Computed values

W_Cu substitutional defect at the (101) symmetric [010]-tilt grain boundary in θ-CuAl2, replacing copper 1.3 Å from the grain-boundary plane, one solute atom for every 0.92 nm²; DFT (r2SCAN) (remark: not checked against measurements; a lower structure of the clean boundary exists; the solute relaxes over 1 Å off that site); segregation energy E_seg (zero: solute substituting in bulk CuAl2, negative: bound) -0.09 eV